First-principles data

When tetragonal CoFe2Mn (space group I4/mmm) is calculated with Meep, on r2SCAN, the contrast for dense lines and spaces on the mask is 93.3 % and the mask's best-focus shift between two pitches is 13.2 nm.

When orthorhombic NiMg14CaO16 (space group Pmmm) is calculated with r2SCAN+U, the calculated density is 3.75 g/cc and the decomposition energy ΔEd (compound minus competing phases) is 37 meV per atom.

We ran DFT-HSE06 on zircon-type VScO4 and found that its κph(300 K) along a from HSE06 Boltzmann transport calculations is 3.57 W/mK, its lattice thermal conductivity κb at room temperature from HSE06 BTE calculations is 3.57 W/mK, its c-axis lattice thermal conductivity at room temperature from the Boltzmann transport equation with HSE06 is 3.50 W/mK, its HSE06 BTE mean free path Λ50 at 50% thermal conductivity accumulation at room temperature is 2.6 nm, its direction-averaged LTC in the isotopically pure limit at room temperature (phonon BTE at the HSE06 level) is 3.55 W/mK and its τ_4ph⁻¹/τ_tot⁻¹ for heat-carrying phonons at room temperature (HSE06, Boltzmann equation) is 15.5 %.

We ran r2SCAN+rVV10 on monoclinic ZnLi2GeO4 (space group Pc) and found that its bulk modulus K is 94 GPa.

When SrTa2N3 (space group P63/mcm) is calculated with DFT-r2SCAN, the atomic volume is 12.1 Å³ per atom.

When tetragonal Pd2CsSb (space group P4/nmm) is calculated with DFT-r2SCAN, the atomic volume is 33.3 Å³ per atom.

We ran r2SCAN+rVV10, from the optical spectrum on orthorhombic Sc5SbSe4 (space group Immm) and found that its intraband plasma frequency is 4.74 eV.

When orthorhombic Zn2BaO3 (space group Cmc21) is calculated with vdW-DF3-opt2, the calculated density is 5.83 g/cc and the decomposition energy ΔEd (compound minus competing phases) is 5 meV per atom.

When Ag2CuMnO4 (space group C2/m) is calculated with r2SCAN+U, the shear modulus of elasticity is 35 GPa and the E-modulus is 98 GPa.

When monoclinic YBa5O6 (space group C2/m) is calculated with DFT-r2SCAN, the magnetization M is 0.00 Bohr magnetons per atom.

We ran DFT-HSE06 on PbSbO2Cl (space group Cmcm) and found that its computed minimum direct band gap is 2.80 eV.

When tetragonal InIrSc2 (space group P4/mmm) is calculated with phonons alone in r2SCAN, at 300 K, the mean free path of conduction electrons at room temperature with the r2SCAN meta-GGA is 6.3 nm.

We ran Boltzmann equation in PBEsol on orthorhombic Cs2SiAs2 (space group Ibam) (temperature: 300) and found that its average lattice thermal conductivity at room temperature from the Boltzmann transport equation (PBEsol) is 0.90 W/mK, its phonon thermal conductivity κph in the direction where it is lowest, from the Boltzmann equation with the PBEsol functional at room temperature is 0.37 W/mK, its ratio of κph in the most conductive direction to that in the least conductive (300 K, Boltzmann equation, PBEsol) is 4.98, its PBEsol-BTE average phonon linewidth normalized by frequency at room temperature is 3.60 % and its ratio of off-diagonal to total phonon thermal conductivity at room temperature in a PBEsol BTE calculation is 8.00 %.

When monoclinic NiTm3Si3 (space group C2/m) is calculated with r2SCAN, for the best-conducting or the mean polarisation (remark: above a zero of ε1 at 0.50 eV that is too damped to count), the lowest plasmon energy ħω_p (highest-conductivity or averaged polarization) is 16.15 eV.

We ran r2SCAN, for the best-conducting or the mean polarisation on Ti2In2N (space group R-3m) (remark: above a zero of ε1 at 2.03 eV that is too damped to count) and found that its lowest plasmon energy ħω_p (highest-conductivity or averaged polarization) is 13.84 eV.

We ran r2SCAN+rVV10 on tetragonal SnGaZnSb3 (space group I-42d) and found that its E_f is -0.12 eV per atom.

We ran r2SCAN+D4 on the (10-1) surface of As2OS2 (space group P-1) and found that its surface energy σ is 0.16 J m-2.

We ran DFT-r2SCAN on Mg2Pt (space group I4/mcm) and found that its atomic volume is 18.8 Å³ per atom.

When tetragonal SnTiO4 (space group I41/amd) is calculated with DFT-r2SCAN, the calculated density is 5.21 g/cc, the decomposition energy ΔEd (compound minus competing phases) is 416 meV per atom and the E_coh per atom is 5.40 eV per atom.

When cubic V3Fe7Ca6O24 (space group I-43d) is calculated with r2SCAN+U, the largest local moment is 3.86 Bohr magnetons, the volume magnetization μ0M is 0.12 T and the lowest energy among non-FM spin configurations, referenced to FM is -222 meV per magnetic atom. Experiment gives Ca3Fe2(Fe1.5V1.5)O12 (alloy, garnet, Ia-3d) a saturation moment per atom of 0.115 μB (ceramic, extrapolated to 0 K).

When tetragonal Ga6TiLi (space group P4/mmm) (spin-orbit: if heavy) is calculated with DFT-r2SCAN, the phonon-limited resistivity at room temperature along the most conductive direction (r2SCAN, with any spin-orbit correction) is 26.02 μΩ·cm, the ratio of worst-direction to best-direction resistivity in r2SCAN, after any SOC correction is 1.62, the phonon-limited electrical resistivity at 77 K from the Ziman formula is 5.82 μΩ·cm, the (1/ρ)(dρ/dT) of the phonon-limited resistivity at room temperature in r2SCAN with any SOC correction is 0.351 % per K, the Drude relaxation time at room temperature (r2SCAN, with any spin-orbit correction) is 4.5 fs and the r2SCAN plasma energy including any spin-orbit correction is 6.02 eV.

When orthorhombic Zn2Pt3Li4 (space group Cccm) is calculated with r2SCAN+rVV10, harmonic, the minimum r2SCAN phonon frequency at cell-doubling zone-boundary points (negative if imaginary) is -107 cm-1, the r2SCAN frequency of the highest-lying Γ phonon before the LO-TO correction is 538 cm-1, the lowest zone-center optical phonon frequency from r2SCAN (imaginary modes shown as negative) is -120 cm-1, the highest lattice vibrational frequency from the r2SCAN meta-GGA is 538 cm-1 and the phonon ω_min (r2SCAN, negative if imaginary, else 0) is -120 cm-1.

When the (102) surface plane of tetragonal Al2CaSiN4 (space group I-42m) is calculated with DFT-r2SCAN, the ionization potential (IP) is 4.39 eV.

When rhombohedral SnTi4Se8 (space group R-3m) is calculated with r2SCAN+rVV10, the shear modulus of elasticity is 29 GPa and the E-modulus is 70 GPa.